crystal, symmetry, theory, bulk modulus [GPa], measured
cubic RhTe, F-43m, PET-OMAD-S (machine-learned potential), 103, -
HgCdSSe, P3m1, Stillinger-Weber (force field), 59, -
monoclinic InGaAl2O6, Cm, MACE-MPA-0 (machine-learned potential), 109, -
monoclinic TiTaAl6, C2/m, PET-OMAD-S (machine-learned potential), 112, -
LaAl2B, P6222, SevenNet-l3i5 (machine-learned potential), 71, -
trigonal TiMoN2, P-3m1, PET-OMAD-S (machine-learned potential), 305, -
fcc Pt, -, RPBE, 231, bulk modulus = 282.7 GPa (298 K)
ZrGe, Fm-3m, DFT-LDA, 126, -